HSE06 ΔSCF on r²SCAN geometries predicts that hydrogen at an interstitial site paired with substitutional lanthanum on the hafnium site in ordered Hf0.5Zr0.5O2 (Pc) (polar orthorhombic phase, Hf and Zr in alternate (001) planes, charge -2, atom: Zr with 7 O at 2.01 to 2.29 Å and 1 H at 2.02 Å, 2.0 Å from the defect) (remark: such values missed their lab check, which had only other elements) has a core-level Zr 3d binding-energy shift (relative to the perfect crystal) of -0.72 eV.